| Compound | Symmetry | Case | Theory | Remark | Result |
|---|---|---|---|---|---|
| RbKCs$_{2}$Te$_{2}$Se$_{4}$ | Cm | - | SCAN | - | calculated band-gap energy 1.16 eV |
| ZrHf$_{3}$Se$_{7}$Te | P3m1 | Br$_{Se}$ (site 5 of 7), substituted fraction x = 1/21 | r2SCAN+D3(BJ) | - | unit cell dimension a 3.766 angstrom; lattice parameter c 25.21 angstrom; average distance from the dopant site to its 3 nearest neighbors 2.827 angstrom; change in average atomic volume -0.072 % |
| Al$_{3}$RhMg$_{3}$Si$_{2}$ | P31m | B$_{i}$ (q = 0), 54-atom host supercell | r²SCAN | - | DOS near E$_{F}$ (about ±0.4 eV) 0.289 states/eV per atom |
| CdHgZn3Se5 | Imm2 | - | HSE03 | - | calculated band-gap energy 1.35 eV |
| La3Ni7Cu2 | C2/m | - | r2SCAN+rVV10 | - | V/N 15.1 Å³ per atom |
| In$_{3}$AlNPAs$_{2}$ | Pmm2 | - | r²SCAN | - | V/N 22.7 Å³ per atom |
| Bi$_{3}$Sc$_{2}$SbTe$_{9}$ | P1 | Va$_{Bi}$ (q = 0) (site 1 of 3), 30-atom host supercell | r2SCAN+D3(BJ) | - | mean radial displacement of the defect's first coordination shell (positive outward) 0.083 angstrom; maximum host-atom displacement 0.684 angstrom |
| Al$_{4}$NiCo$_{2}$Ru | P4/mmm | - | r²SCAN | - | unit cell dimension a 5.742 angstrom; lattice parameter c 2.905 angstrom |
| PtCo$_{2}$Si$_{2}$ | - | (100)-cut slab, around 13 Å in thickness, indices relative to the ordered structure's axes, outermost Co exchanged for Ni | PBEsol | - | avg. NN distance r$_{NN}$ 2.353 angstrom; out-of-plane distance between the outermost atoms 11.85 angstrom; nearest-neighbor distance between a substituted site and the rest of the film 2.289 angstrom |
| Al$_{6}$N$_{2}$P$_{3}$As | Cm | Va$_{P}$ (q = 0) (site 2 of 3), supercell size: 36 atoms, reference: pure elements | optPBE-vdW | doubtful: it includes the strain energy of another functional's geometry | formation enthalpy 2.91 eV |
| InAl$_{5}$Rh$_{2}$Y$_{6}$Ge$_{4}$ | Amm2 | - | r²SCAN | - | average bond length from In to its 6 closest atoms 2.825 angstrom |
| CuMg$_{3}$CaSe$_{5}$ | Imm2 | - | PET-MAD-S 1.6 (machine-learned potential) | - | highest zone-center phonon frequency of the computed cell 283.5 cm⁻¹ |